Calculated properties

Within RPBE//rev-vdW-DF2, the CH3OH* fragmentation step giving CH3* + OH* on an Mo(321) slab (remark: not checked against measurements) is found to have a reaction energy with each species adsorbed separately of -2.26 eV.

The reaction SiMe2(tBu)(NMe2) → C8H20NSi* + H* (by C-H scission; SiMe2(tBu)(NMe2) = (tert-butyl)(dimethylamino)dimethylsilane) on clean Ru(0001) surface (1.01 nm² supercell) was studied in rev-vdW-DF2//r2SCAN+rVV10 (remark: not checked against measurements), where its ΔEr for forming the adsorbed products from the non-interacting reactants, with the surface annealed equals -1.76 eV.